formula & symmetry & system & functional & Ga-N bond length (most elongated bond of this type) under a shear strain of 17.5% [Å] & Ga-N bond length (most elongated bond of this type) under a shear strain of 21% [Å] & Ga-N bond length (most elongated bond of this type) under a shear strain of 24.5% [Å] & Ga-N bond length (most elongated bond of this type) under a shear strain of 28% [Å] & Ga-N bond length (most elongated bond of this type) under a shear strain of 31.5% [Å] & Ga-N bond length (most elongated bond of this type) under a shear strain of 35% [Å] \\
\hline
hexagonal gallium nitride (GaN) & P6_3mc, No. 186 & wurtzite phase, sheared on the (0001) plane in the [1-100] direction under 8 GPa constant confining pressure, remaining stresses relaxed, stress and strain measured from the hydrostatically compressed state & r2SCAN & 1.955 & 1.967 & 1.983 & 2.003 & 2.034 & 2.088 \\